First-principles data

1. Cl1 Rh1 Se1 in P6_3mc: r2SCAN+rVV10 net spin moment 0.00 μ_B/atom
2. Na2 O6 Os1 Ta1 in P2_1/c: r2SCAN+rVV10 net spin moment 0.00 μ_B/atom
3. K1 Na1 Rb1 Sb1 in P6_3mc: HSEsol net spin moment 0.00 μ_B/atom
4. Cs2 Ni1 O3 Rb1 in Amm2: r2SCAN net spin moment 0.00 μ_B/atom
5. Ac2TiO2N2 in Imm2: r2SCANh net spin moment 0.00 μ_B/atom
6. NaCo2O4 in Fd-3m: r2SCAN net spin moment 0.14 μ_B/atom
7. Cu1 Gd2 N1 O2 in Immm: r2SCAN+rVV10 net spin moment 0.00 μ_B/atom
8. B2 Ba1 Hf1 O6 in P2_1/m: PBE net spin moment 0.00 μ_B/atom
9. LaHgF5 in P-6m2: r2SCAN net spin moment 0.00 μ_B/atom
10. titanium nickelide in I4/mmm: r2SCAN net spin moment 0.00 μ_B/atom
11. Bi1 Mg1 Ni2 in Fm-3m: r2SCAN net spin moment 0.00 μ_B/atom
12. La5Pt3 in I4/mcm: PBE net spin moment 0.00 μ_B/atom
13. Lu3Ga3Cr2O12 in Ia-3d: r2SCAN+U net spin moment 0.00 μ_B/atom
14. Cr3 H2 O8 Ru1 in C2/m: r2SCAN net spin moment 0.43 μ_B/atom
15. Co1 P1 Ru1 in Pnma: r2SCAN+rVV10 net spin moment 0.66 μ_B/atom
16. Zr2PbN in P63/mmc: r2SCAN net spin moment 0.00 μ_B/atom
17. ordered Cs0.5K0.5TaO3 in P4/mmm: r2SCAN+rVV10 net spin moment 0.00 μ_B/atom
18. La3 Pd5 Si1 in Imma: r2SCAN net spin moment 0.00 μ_B/atom
19. K1 O4 Rb2 V1 in P2_1/m: r2SCAN net spin moment 0.00 μ_B/atom
20. Cs1 S2 Y1 in R-3m: r2SCAN+rVV10 net spin moment 0.00 μ_B/atom
21. Ca2 Li1 Tl1 in Fm-3m: PBE net spin moment 0.00 μ_B/atom
22. Nd1 Pt1 Sb1 in P6_3mc: PBE (remark: 4f moments left out) net spin moment 0.00 μ_B/atom
23. Ba2 Co2 O5 in C2/c: r2SCAN+U net spin moment 0.00 μ_B/atom
24. Br4 Cl2 Ge1 Tl2 in Imm2: r2SCAN+rVV10 net spin moment 0.00 μ_B/atom